formula  space group  system  method  remark  result
trigonal In3Sb2  No. 164  (10-10) surface plane, 8.5 Å film  r²SCAN+SOC  -  surface energy per unit area 0.38 J m-2
Sr2Au2Sb  Immm  (100) surface, 11.4 Å film  mBEEF  -  E_vac − EF 3.23 eV
AgZnGaTe3  Cm  -  MACE-MPA-0+D3(BJ) (machine-learned potential)  -  ΔHf -0.25 eV/atom
LaAuSi  P-6m2  (11-20) surface, 6.5 Å film  r2SCAN  -  theoretical electronic band gap 0.00 eV
triclinic Ag9AuSn4  No. 1  far pair  vdW-DF-cx  -  electronic DOS in a window of about ±0.4 eV centered on the Fermi energy 0.315 states/eV per atom
monoclinic Bi2Se3O10  No. 15  silicon at the selenium position (Si_{Se}) (3-fold site), 1 in 6  r2SCAN  -  theoretical largest eigenvalue gap in the neighborhood of the Fermi level 3.996 eV; theoretical highest occupied to lowest unoccupied eigenvalue gap 3.996 eV
monoclinic YScGa2N4  No. 10  neutral missing nitrogen atom (v_{N}) (next to 3 Ga, 1 Sc and 2 Y), 32-atom cell  LDA  doubtful: the moment doesn't fit the electron count, so bands are partly filled on this k-mesh  net spin magnetization integrated over the cell 0.735 Bohr magnetons; highest spin moment of any atom 0.105 Bohr magnetons
tetragonal Zr3RuLi2  No. 123  -  r²SCAN+SOC  -  theoretical electronic band gap 0.00 eV
cubic Fe3As  No. 223  neutral missing iron atom (v_{Fe}), 32-atom cell  PBEsol+DMFT  -  max. long-lived d moment (PM state) 2.059 Bohr magnetons; largest instantaneous d-shell moment m_inst 2.473 Bohr magnetons
rhombohedral LaAu4AgGa2  No. 166  (11-20) surface plane, 11.1 Å film  HSE06  doubtful: it includes the strain energy of another functional's geometry  surface energy per unit area 0.85 J m-2
tetragonal Nb2Ru  No. 139  neutral missing ruthenium atom (v_{Ru}), 27-atom cell  r2SCAN  -  electronic DOS in a window of about ±0.4 eV centered on the Fermi energy 0.829 states/eV per atom
orthorhombic HfTi2SiO8  No. 35  neutral missing oxygen atom (v_{O}) (next to 1 Hf and 2 Ti), 48-atom cell  HISS  -  theoretical highest occupied to lowest unoccupied eigenvalue gap 2.568 eV; net spin magnetization integrated over the cell 2 Bohr magnetons; highest spin moment of any atom 0.718 Bohr magnetons
tetragonal Hf5Ru4Co  No. 123  (110) surface plane, 6.8 Å film  HSE06  -  electronic DOS in a window of about ±0.2 eV centered on the Fermi energy 0.509 states/eV per atom
Ca2Pd2Cu  -  (100)-oriented film, about 7 Å thick (on the ordered crystal's own axes), with Ba for the outermost Ca  HSE06  -  electronic DOS in a window of about ±0.2 eV centered on the Fermi energy 0.310 states/eV per atom
Y2Ti2O5S2  I4/mmm  (101) surface, 11.1 Å film  HISS  -  valence band maximum below the vacuum level 5.69 eV
orthorhombic Pt5Cu2Ga  No. 55  (100) surface plane, 13.4 Å film  PBEsol  -  E_vac − EF 4.99 eV
orthorhombic Ca2Ir3NiGe4  No. 21  -  r2SCAN  -  a-axis lattice constant 5.853 angstrom; b lattice parameter 5.859 angstrom; lattice parameter c 10.29 angstrom
monoclinic HgO  No. 15  neutral hydrogen interstitial defect (H_{i}), 36-atom cell  r²SCAN+D3(BJ)  -  largest atomic shift in the host crystal 0.309 angstrom
fluorite-type PtSn2  Fm-3m  Nb substituting for Sn, 1 in 16  TM  doubtful: it includes the strain energy of another functional's geometry  ΔE_sub 0.48 eV
trigonal PbCdSnS3  No. 156  (11-20) surface plane, 4.0 Å film  PBEsol+D3  -  EA 3.27 eV
rhombohedral Co2AuSn4  No. 166  copper at the cobalt position (Cu_{Co}), 1 in 8  r2SCAN  -  ΔE_sub -0.22 eV
trigonal InAl5N5As  No. 156  tin at the indium position (Sn_{In}), 1 in 4  HSE06  -  ΔE_sub 0.45 eV
orthorhombic Ga5Sb3Se3  No. 25  -  PET-OMAD-S (machine-learned potential)  -  ΔHf -0.29 eV/atom
monoclinic MgHg5SeTe5  No. 8  -  PET-OMat-S (machine-learned potential)  -  ΔHf -0.29 eV/atom
LaAgAsF  -  (100)-oriented film, about 8 Å thick (on the ordered crystal's own axes)  HISS  -  theoretical Eg^dir 0.452 eV
tetragonal Cd5STe4  No. 119  -  MACE-MPA-0 (machine-learned potential)  -  V/N 34.4 A^3/atom
Cs4Na4Tl4Bi3Sb  R3m  -  r2SCAN  -  V/N 41.0 A^3/atom
YScGe2  Pmc21  (010) surface, 11.1 Å film  HSE06  -  E_vac − EF 3.51 eV
A15 Zr3Au  Pm-3n  neutral Au-on-Zr antisite, 32-atom cell  r2SCAN  -  average outward breathing displacement of the defect's nearest neighbours -0.012 angstrom; largest atomic shift in the host crystal 0.059 angstrom
NaBeSb  P63/mmc  Si substituting for Sb, 1 in 8  HSE06  doubtful  net spin magnetization integrated over the cell 0.000 Bohr magnetons; highest spin moment of any atom 0.000 Bohr magnetons
monoclinic AgGaTe2  No. 14  (100) surface plane, 7.6 Å film  r²SCAN+rVV10  -  EA 3.68 eV
hexagonal Ga3Bi  No. 194  (0001) surface plane, 11.5 Å film  PBEsol  doubtful  electronic DOS in a window of about ±0.2 eV centered on the Fermi energy 0.451 states/eV per atom